First-principles data

Crystal & Space group & Case & observed & Theory & Result \\
\hline
lithium niobate-type ZnGeO$_{3}$ & - & - & - & DFT (r2SCAN) & photon energy at which the absorption coefficient reaches 10 μm⁻¹ 4.238 eV; reflectivity R(λ = 589 nm) 12.45 %; RI at 589 nm 2.090; extinction coefficient κ (λ = 589 nm) 0.000; RI at 193 nm 2.291; extinction coefficient κ (λ = 193 nm) 0.491 \\
ordered Rb$_{0.5}$K$_{0.5}$O & No. 12 & (2,2) superlattice & - & DFT-PBEsol & photon energy at which the absorption coefficient reaches 10 μm⁻¹ 3.270 eV; reflectivity R(λ = 589 nm) 8.200 %; RI at 589 nm 1.802; extinction coefficient κ (λ = 589 nm) 0.000; RI at 193 nm 1.863; extinction coefficient κ (λ = 193 nm) 0.405 \\
GaAlTe$_{3}$ & No. 25 & (2,2) superlattice & - & DFT-PBEsol & photon energy at which the absorption coefficient reaches 10 μm⁻¹ 2.337 eV; reflectivity R(λ = 589 nm) 31.41 %; RI at 589 nm 3.525; extinction coefficient κ (λ = 589 nm) 0.286; RI at 193 nm 1.236; extinction coefficient κ (λ = 193 nm) 2.220 \\
Mg2C & Fm-3m & - & - & DFT (LDA) & photon energy at which the absorption coefficient reaches 10 μm⁻¹ 2.396 eV; reflectivity R(λ = 589 nm) 31.13 %; RI at 589 nm 3.516; extinction coefficient κ (λ = 589 nm) 0.164; RI at 193 nm 2.358; extinction coefficient κ (λ = 193 nm) 2.426 \\
Al$_{2}$Te$_{3}$ & No. 109 & - & - & DFT (r2SCAN) & photon energy at which the absorption coefficient reaches 10 μm⁻¹ 3.191 eV; reflectivity R(λ = 589 nm) 22.36 %; RI at 589 nm 2.794; extinction coefficient κ (λ = 589 nm) 0.000; RI at 193 nm 1.629; extinction coefficient κ (λ = 193 nm) 2.263 \\
tetragonal BaTiO3 & P4mm & - & refractive index = 2.4 (average) & mBEEF & photon energy at which the absorption coefficient reaches 10 μm⁻¹ 3.385 eV; reflectivity R(λ = 589 nm) 17.92 %; RI at 589 nm 2.468; extinction coefficient κ (λ = 589 nm) 0.000; RI at 193 nm 1.917; extinction coefficient κ (λ = 193 nm) 0.804 \\
ordered Si$_{0.5}$Ge$_{0.5}$ & No. 4 & (2,2) superlattice & - & DFT (LDA) & photon energy at which the absorption coefficient reaches 10 μm⁻¹ 1.238 eV; reflectivity R(λ = 589 nm) 63.74 %; RI at 589 nm 6.577; extinction coefficient κ (λ = 589 nm) 3.893; RI at 193 nm 0.715; extinction coefficient κ (λ = 193 nm) 2.703 \\
LiBSe2 & I-42d & - & - & DFT-PBEsol & photon energy at which the absorption coefficient reaches 10 μm⁻¹ 3.699 eV; reflectivity R(λ = 589 nm) 23.06 %; RI at 589 nm 2.848; extinction coefficient κ (λ = 589 nm) 0.000; RI at 193 nm 2.305; extinction coefficient κ (λ = 193 nm) 2.340 \\
Cu4Ge2TeSSe4 & Cm & m/n superlattice, m = 1, n = 1 & - & N12 & photon energy at which the absorption coefficient reaches 10 μm⁻¹ 1.023 eV; reflectivity R(λ = 589 nm) 34.55 %; RI at 589 nm 3.182; extinction coefficient κ (λ = 589 nm) 1.399; RI at 193 nm 2.087; extinction coefficient κ (λ = 193 nm) 1.915 \\
Rb$_{3}$Cs$_{3}$TeSe$_{5}$ & No. 157 & (2,2) superlattice & - & DFT (r2SCAN) & photon energy at which the absorption coefficient reaches 10 μm⁻¹ 3.541 eV; reflectivity R(λ = 589 nm) 11.75 %; RI at 589 nm 2.043; extinction coefficient κ (λ = 589 nm) 0.029; RI at 193 nm 1.336; extinction coefficient κ (λ = 193 nm) 1.321 \\
Na$_{2}$K$_{2}$PoTe & No. 129 & (2,2) superlattice & - & DFT-PBEsol & photon energy at which the absorption coefficient reaches 10 μm⁻¹ 2.798 eV; reflectivity R(λ = 589 nm) 19.94 %; RI at 589 nm 2.585; extinction coefficient κ (λ = 589 nm) 0.252; RI at 193 nm 0.945; extinction coefficient κ (λ = 193 nm) 1.587 \\
Ag4Si2TeSSe4 & Pmc21 & m/n superlattice, m = 2, n = 2 & - & DFT-PBEsol & photon energy at which the absorption coefficient reaches 10 μm⁻¹ 1.818 eV; reflectivity R(λ = 589 nm) 33.99 %; RI at 589 nm 3.528; extinction coefficient κ (λ = 589 nm) 0.936; RI at 193 nm 1.937; extinction coefficient κ (λ = 193 nm) 1.732 \\
InS & No. 58 & - & - & r2SCANh & photon energy at which the absorption coefficient reaches 10 μm⁻¹ 2.855 eV; reflectivity R(λ = 589 nm) 24.96 %; RI at 589 nm 2.997; extinction coefficient κ (λ = 589 nm) 0.000; RI at 193 nm 2.004; extinction coefficient κ (λ = 193 nm) 2.031 \\
LiSeAsS & No. 6 & - & - & revPBE0 & photon energy at which the absorption coefficient reaches 10 μm⁻¹ 1.083 eV; RI at 589 nm 4.340; RI at 193 nm 1.935; extinction coefficient κ (λ = 193 nm) 1.769 \\
scheelite ZrGeO$_{4}$ & - & - & - & LAK & photon energy at which the absorption coefficient reaches 10 μm⁻¹ 4.916 eV; reflectivity R(λ = 589 nm) 12.82 %; RI at 589 nm 2.116; extinction coefficient κ (λ = 589 nm) 0.000; RI at 193 nm 2.660; extinction coefficient κ (λ = 193 nm) 0.671 \\
rutile TiO2 & P42/mnm & - & refractive index = 2.6 (rutile, single crystal, at 1000 nm) & DFT (r2SCAN) & photon energy at which the absorption coefficient reaches 10 μm⁻¹ 3.052 eV; extinction coefficient κ (λ = 589 nm) 0.000; RI at 193 nm 2.047 \\